DFT results

MgNa2H4 (I4/mmm, #139) | the RPA on a reaction (on r2SCAN's orbitals) | energy required to liberate one H2 molecule at the RPA level: 0.86 eV per molecule
CaSrH4 (P21/m, #11), reaction: release_H2 | the RPA on a reaction (on r2SCAN's orbitals) | energy required to liberate one H2 molecule at the RPA level: 1.92 eV per molecule
potassium alanate (KAlH4) (Pnma, #62) | the RPA on a reaction (on r2SCAN's orbitals) | energy required to liberate one H2 molecule at the RPA level: 0.70 eV per molecule
RhMg2H4 (Immm, #71) | the RPA on a reaction (on r2SCAN's orbitals) | energy required to liberate one H2 molecule at the RPA level: 0.23 eV per molecule
PtBaH6 (R-3m, #166) | the RPA on a reaction (on r2SCAN's orbitals) | energy required to liberate one H2 molecule at the RPA level: 0.24 eV per molecule
rocksalt lithium hydride, reaction: release_H2 | the RPA on a reaction (on r2SCAN's orbitals) | energy required to liberate one H2 molecule at the RPA level: 1.93 eV per molecule
magnesium nickel hydride (Mg2NiH4) (Imm2, #44) | the RPA on a reaction (on r2SCAN's orbitals) | energy required to liberate one H2 molecule at the RPA level: 0.46 eV per molecule
MgK2H4 (I4/mmm, #139) | the RPA on a reaction (on r2SCAN's orbitals) | energy required to liberate one H2 molecule at the RPA level: 1.25 eV per molecule
Li2MgH4 (P4122), reaction: release_H2 | the RPA on a reaction (on r2SCAN's orbitals) | energy required to liberate one H2 molecule at the RPA level: 0.78 eV per molecule
Cs2PtH6 (Fm-3m) | the RPA on a reaction (on r2SCAN's orbitals) | energy required to liberate one H2 molecule at the RPA level: 0.60 eV per molecule
Ca2RuH6 (Fm-3m), reaction: release_H2 | the RPA on a reaction (on r2SCAN's orbitals) | energy required to liberate one H2 molecule at the RPA level: 1.87 eV per molecule
AlMgH5 (C2221, #20) | the RPA on a reaction (on r2SCAN's orbitals) | energy required to liberate one H2 molecule at the RPA level: 0.19 eV per molecule
OsCa2H6 (Fm-3m, #225) | the RPA on a reaction (on r2SCAN's orbitals) | energy required to liberate one H2 molecule at the RPA level: 1.85 eV per molecule
Na3B2H8 (R-3m, #166) | the RPA on a reaction (on r2SCAN's orbitals) | energy required to liberate one H2 molecule at the RPA level: 0.54 eV per molecule
RhMgNaH6 (F-43m, #216) | the RPA on a reaction (on r2SCAN's orbitals) | energy required to liberate one H2 molecule at the RPA level: 0.36 eV per molecule
Ca2RuH4 (Cmcm) | the RPA on a reaction (on r2SCAN's orbitals) | energy required to liberate one H2 molecule at the RPA level: 1.59 eV per molecule